Simulation summary

Calculations on a vacancy (VGe) in Ge (at the measured lattice, charge -1, spin 1/2, about Cs symmetry, nucleus: Ge with 3 Ge at 2.49 Å, with the most spin) with DD-PBE0 on HSE06 geometries (remark: probably depends on the cell's size; sensitive to the k-mesh; rough, as it's sensitive to the k-mesh; the isotropic part lacks core polarization) yield an a_iso(⁷³Ge) of -134 MHz and a ⁷³Ge axial hyperfine parameter b (defined by A∥ = a + 2b) of -9.76 MHz.